Simulation summary

## (101)-oriented α-cristobalite SiO<sub>2</sub> with 4.9 single surface silanol groups per square nanometer, etch step (*CH2)Si(CH3)3 + HCl(g) → *CH3 + SiCl(CH3)3(g) (HCl breaking the last Si-C back bond), supercell cross-section 1.63 nm²
rev-vdW-DF2//r²SCAN+rVV10 results
remark: r2SCAN+rVV10 missed its lab check on barriers
activation barrier relative to the adsorbed reactants: 0.89 eV
barrier height relative to the separated reactants: 0.59 eV
reverse barrier from the adsorbed products: 2.02 eV
effective barrier (largest energy rise from an earlier to a later state along the pathway, including desorption): 0.89 eV

## otherwise H-covered Si(001)-2×1, reaction GeH3SiH3(g) → GeH2SiH3* + H* (dissociative adsorption) at the two atoms of one dimer (bare Si and bare Si), 2.36 nm² cell
HSE06-D3(BJ)//r²SCAN+rVV10 results
remark: r2SCAN+rVV10 missed its lab check on barriers
energy barrier relative to the adsorbed reactants: 0.21 eV
E<sub>TS</sub> relative to the separated reactants: -0.47 eV
activation energy of the backward reaction: 2.38 eV
effective barrier (largest climb from any state to a later one along the reaction path): 0.21 eV

## β-Si3N4(10-10) with 4.5 NH2 and 4.5 NH per nm², etch step (*N)3SiF + HCl(g) → (*N)2SiClF + *NH (HCl breaking the Si-N back bond), 1.32 nm² cell
rev-vdW-DF2//r²SCAN+rVV10 results
remark: r2SCAN+rVV10 missed its lab check on barriers; a higher saddle may lie on the way; a proton is already shared or passed in the adsorbed state
activation barrier relative to the adsorbed reactants: 2.07 eV